According to GW (G₀W₀@r2SCAN), the neutral oxygen interstitial in Y<sub>6</sub>RuI<sub>10</sub> (space group P-1) (34-atom supercell) has a calculated HOMO-LUMO gap of 1.001 eV.

According to HSE06 hybrid DFT, the (001) surface of TaNb5Ru6 (space group Immm) (12.6 Å film) (remark: doubtful: it includes the strain energy of another functional's geometry) has an E<sub>surf</sub> of 2.8 J m⁻².

According to vdW-DF-cx, the (11-20) surface of PdNi2Si4 (space group R-3m) (9.1 Å film) has a WF of 4.7 eV.

At the DFT-LDA level, a (11-20)-oriented surface of potassium hexahydridosilicate (space group P-3m1) (film thickness 7.9 Å) shows a valence band maximum below the vacuum level of 3.7 eV.

According to r2SCAN+D3(BJ), GaB<sub>4</sub>P<sub>5</sub> (space group R3m) has a D(E) averaged from about 0.4 eV below to about 0.4 eV above E<sub>F</sub> of 0.078 states/eV per atom.

At the PET-OMat-S (machine-learned potential) level, a (100)-oriented surface of TaNb<sub>2</sub>Si<sub>2</sub> (space group P4/mbm) (film thickness 13.4 Å) shows an E<sub>surf</sub> of 2.4 J m⁻².

According to PET-OMat-S (machine-learned potential), a (001)-oriented surface of Mn<sub>2</sub>VS<sub>4</sub> (space group C2/m) (film thickness 15.6 Å) has an E<sub>surf</sub> of 1.1 J m⁻².

At the vdW-DF2 level, Ru<sub>3</sub>Pt<sub>5</sub> (space group P4/mmm) (remark: doubtful: it includes the strain energy of another functional's geometry) shows an E<sub>form</sub> of 0.2 eV per atom.

At the rMS-RPBEl level, an aluminum-on-palladium substitution (next to 7 Pd and 5 Ti) in Ti<sub>2</sub>Pd<sub>3</sub> (space group C2/m) (site fraction 1/18) shows a D(E) averaged from about 0.4 eV below to about 0.4 eV above E<sub>F</sub> of 0.789 states/eV per atom.

According to optB88-vdW, HfTeSe<sub>4</sub> (space group C2/m) has a m<sub>e</sub>* of 0.11 m₀.

At the HSE06+D3(BJ) level, HfTi<sub>2</sub>S<sub>6</sub> (space group C2/m) shows a median of the energy distribution of optical transitions of 3.713 eV.

At the r2SCAN+SOC level, ordered YHf<sub>0.5</sub>Zr<sub>0.5</sub>N<sub>2</sub> (space group P2/m) shows a D(E) averaged from about 0.4 eV below to about 0.4 eV above E<sub>F</sub> of 0.223 states/eV per atom.

According to r2SCAN meta-GGA, ordered CdSe<sub>0.6</sub>Te<sub>0.4</sub> (space group I-4m2) has a V/N of 31 A^3/atom.

According to r2SCAN meta-GGA, Au<sub>7</sub>Ag<sub>2</sub>In<sub>2</sub> (space group C2/m) has a lattice parameter a of 9.188 Å, a unit cell dimension b of 9.813 Å, a lattice parameter c of 5.344 Å, a calculated density of 14.29 g/cm³, a ⟨d<sub>NN</sub>⟩ of 2.771 Å and a cell angle beta (conventional cell) of 118.4 deg.

At the DFT (PBEsol) level, CuZnHgBSe<sub>4</sub> (space group C2) shows a V/N of 20 A^3/atom.

At the PBEsol+SOC level, the (001) surface of Fe5Co6Si (space group Immm) (5.9 Å film) shows a D(E) averaged from about 0.2 eV below to about 0.2 eV above E<sub>F</sub> of 0.818 states/eV per atom, a highest spin magnetic moment among all atomic sites of 2.868 μ_B and a maximum absolute m<sub>orb</sub> over all atomic sites of 0.060 μ_B.